Calculated properties

Compound  Space group  Case  measured  Method  Remark  Result
orthorhombic CoB  Cmcm, #63  -  -  DFT-LDA  -  density of states N(E) averaged over approximately E$_F$ ± 0.2 eV 0.331 states/eV per atom; avg. Fermi velocity v$_F$ 3.333 10⁵ m/s
open-framework Si (Si24)  Cmcm  -1% biaxial strain in the (010) plane  unstrained Si (open-framework Si24, Cmcm): band gap 1.3 eV (quasidirect)  DFT (r2SCAN)  -  calculated band gap 0.69 eV
orthorhombic InGaS$_2$  Pmn2$_1$, #31  -  -  DFT (r2SCAN)  -  effective mass of electrons 0.50 mₑ
tetragonal Ta$_2$Nb$_2$Ru  I4/mmm, #139  -  -  BLYP  -  calculated band gap 0.00 eV
monoclinic InAsS$_3$  C2/m, #12  -  -  rVV10  without LO-TO splitting  highest-frequency Γ mode without LO–TO splitting 327 cm^-1
tetragonal CdPb$_2$SeTe$_2$  I$\bar{4}$m2, #119  -  -  DFT (PBEsol)  -  formation energy per atom -0.23 eV atom⁻¹
orthorhombic TaTi$_2$Mo$_9$  Immm, #71  -  -  DFT (r2SCAN)  -  average volume per atom 15.8 Å3/atom
orthorhombic SrCa$_3$S$_4$  Cmmm, #65  -  -  PET-MAD-S 1.6 (machine-learned potential)  -  arithmetic mean of the Voigt and Reuss shear moduli 38.38 GPa; polycrystalline Young's modulus (Hill) 94.14 GPa; ν (Hill average) 0.227; longitudinal sound velocity v$_l$ (polycrystalline) 6.154 km/s; v$_t$ (polycrystal) 3.659 km/s; θ$_D$ from elastic constants 416.2 K
tetragonal TaW$_4$  I4/mmm, #139  -  -  mBEEF  -  density of states N(E) averaged over approximately E$_F$ ± 0.2 eV 0.302 states/eV per atom
Ca2Ag3In  Cm  -  -  PET-OMat-S (machine-learned potential)  -  Γ-point frequency of the computational cell's topmost phonon branch 188.9 cm^-1
rhombohedral LuGaB$_2$O$_6$  R$\bar{3}$, #148  -  -  PET-OMAD-S (machine-learned potential)  -  average volume per atom 10.0 Å3/atom
In2Al2N3As  Pmm2  -  -  DFT (r2SCAN)  -  min. optical phonon freq. at Γ (imag. as negative) 73.61 cm^-1